Computed values

When a substitutional cobalt impurity (CoGe) in diamond-cubic Ge (space group Fd3̄m, no. 227) (at the measured lattice, charge -1, spin 1, about C3v symmetry, nucleus: Ge with 4 Ge at 2.44 to 2.46 Å, 3.99 Å from the atom with the most spin, mean of 3 alike) is calculated with HSE06 (remark: sensitive to the k-mesh; the isotropic part lacks core polarization), the isotropic ⁷³Ge hyperfine coupling a is -2.28 MHz and the axial ⁷³Ge hyperfine coupling b (A∥ = a + 2b) is 0.54 MHz.